DFT results

* InGaZnO₄ (amorphous, low density, 5.24 g/cm³), Zn atom (bonded to 4 O; 3.24 Å from the defect) at an O vacancy holding one H (charge +1; as H on metal; the missing O was bonded to 2 In and 2 Zn; nearest metals In at 2.2 Å, Zn at 2.3 Å, Zn at 3.2 Å, In at 3.3 Å and Ga at 3.5 Å): LAK on r2SCAN geometries (remark: such values missed their lab check; a learned potential made the glass; includes a lasting rearrangement of the glass; the sign means little, as η is near 1) ⁶⁷Zn quadrupolar coupling constant C_Q 30.9 MHz